{"formula": "RuPt2Al4", "sg": "R-3m", "case": "+1% uniaxial strain along [0001]", "xc": "DFT (r2SCAN)", "frequency of the lowest Γ-point optical mode (negative values denote imaginary frequencies) [cm⁻¹]": 96.31}
{"formula": "orthorhombic Pb2Sn2SSe3", "sg": "Pmm2, No. 25", "case": "uniaxially strained by +0.75% along [010]", "xc": "DFT (r2SCAN)", "frequency of the lowest Γ-point optical mode (negative values denote imaginary frequencies) [cm⁻¹]": -112.8}
{"formula": "orthorhombic HfYB4", "sg": "Pmmm, No. 47", "xc": "DFT-PBEsol", "frequency of the lowest Γ-point optical mode (negative values denote imaginary frequencies) [cm⁻¹]": 182.1, "λ_ep": 0.248, "mean free path of electrons at 300 K [nm]": 16.59}
{"formula": "trigonal Ge5Si2C", "sg": "P3m1, No. 156", "case": "+1.5% [11-20] uniaxial strain, lateral dimensions fixed", "xc": "DFT (r2SCAN)", "frequency of the lowest Γ-point optical mode (negative values denote imaginary frequencies) [cm⁻¹]": 63.02}
{"formula": "monoclinic BiSb3STe5", "sg": "Pm, No. 6", "case": "uniaxially strained by +1.2% along [001]", "xc": "SevenNet-0+D3(BJ) (machine-learned potential)", "frequency of the lowest Γ-point optical mode (negative values denote imaginary frequencies) [cm⁻¹]": 31.38}
{"formula": "PtAl6", "sg": "C2/m", "xc": "MACE-MPA-0 (machine-learned potential)", "frequency of the lowest Γ-point optical mode (negative values denote imaginary frequencies) [cm⁻¹]": 53.38}
{"formula": "tetragonal YScSb", "sg": "P4/nmm, No. 129", "xc": "DFT-PBEsol", "frequency of the lowest Γ-point optical mode (negative values denote imaginary frequencies) [cm⁻¹]": 83.91, "phonon contribution to the basal-plane electrical resistivity at 300 K [μΩ cm]": 31.80, "ρ_c (phonon-limited, 300 K) [μΩ cm]": 158.6, "λ_ep": 0.259, "mean free path of electrons at 300 K [nm]": 4.693}
{"formula": "CdIn2SiO6", "sg": "R3", "case": "+1.5% biaxial strain in the (0001) plane", "xc": "DFT-PBEsol", "frequency of the lowest Γ-point optical mode (negative values denote imaginary frequencies) [cm⁻¹]": 93.91, "ε_∞ (isotropic average)": 4.872, "orientationally averaged refractive index in the long-wavelength limit": 2.207, "optical birefringence (extraordinary minus ordinary)": -0.077}
{"formula": "tetragonal SrAg2Se2", "sg": "I4/mmm, No. 139", "xc": "DFT-PBEsol", "frequency of the lowest Γ-point optical mode (negative values denote imaginary frequencies) [cm⁻¹]": 48.42, "optical absorption threshold at 10 per micron [eV]": 1.614, "R at 589 nm [%]": 35.48, "refractive index at a wavelength of 589 nm": 3.360, "589 nm extinction coefficient": 1.349, "refractive index at a wavelength of 193 nm": 1.739}
{"formula": "tetragonal LuSbSe", "sg": "I4/mmm, No. 139", "case": "at the lattice parameters of ScSbSe", "xc": "DFT (r2SCAN)", "remark": "doubtful: differences from other cells or methods may come from unequal k-meshes, smearings or other settings", "frequency of the lowest Γ-point optical mode (negative values denote imaginary frequencies) [cm⁻¹]": 31.64}
{"formula": "tetragonal ordered W1.5Mo1.5Rh", "sg": "P-4m2, No. 115", "xc": "PET-OMat-S (machine-learned potential)", "frequency of the lowest Γ-point optical mode (negative values denote imaginary frequencies) [cm⁻¹]": 92.75}
{"formula": "trigonal ordered In0.25Al0.75P", "sg": "P3m1, No. 156", "case": "+2.25% shear, axes [0001] and [1-100]", "xc": "DFT-PBEsol", "frequency of the lowest Γ-point optical mode (negative values denote imaginary frequencies) [cm⁻¹]": 55.87, "ε_∞ (isotropic average)": 8.877, "orientationally averaged refractive index in the long-wavelength limit": 2.979}
{"formula": "trigonal ordered Hg0.125Zn0.875Se", "sg": "P3m1, No. 156", "xc": "DFT-PBEsol", "frequency of the lowest Γ-point optical mode (negative values denote imaginary frequencies) [cm⁻¹]": 19.02, "lattice thermal conductivity at 300 K, averaged over x, y and z [W/mK]": 2.674, "lattice contribution to the thermal conductivity normal to the c axis at 300 K [W/mK]": 3.529, "Tr(κ_L)/3 at 300 K with zero isotopic mass variance [W/mK]": 2.774}
{"formula": "monoclinic LiCdGaTe3", "sg": "Cm, No. 8", "xc": "DFT-PBEsol", "frequency of the lowest Γ-point optical mode (negative values denote imaginary frequencies) [cm⁻¹]": 33.68}
{"formula": "tetragonal zinc cyanamide (ZnCN2)", "sg": "I-42d, No. 122", "xc": "DFT (r2SCAN)", "frequency of the lowest Γ-point optical mode (negative values denote imaginary frequencies) [cm⁻¹]": 57.33, "lattice thermal conductivity at 300 K, averaged over x, y and z [W/mK]": 5.669, "lattice contribution to the thermal conductivity normal to the c axis at 300 K [W/mK]": 5.441, "lattice thermal conductivity in the c direction at 300 K [W/mK]": 6.125, "Tr(κ_L)/3 at 300 K with zero isotopic mass variance [W/mK]": 5.743}
{"formula": "orthorhombic Zn2Cd3SSe4", "sg": "Imm2, No. 44", "case": "(001) biaxial strain, ε_∥ = +1.5%, ε_⊥ = 0", "xc": "DFT-PBEsol", "frequency of the lowest Γ-point optical mode (negative values denote imaginary frequencies) [cm⁻¹]": 39.37}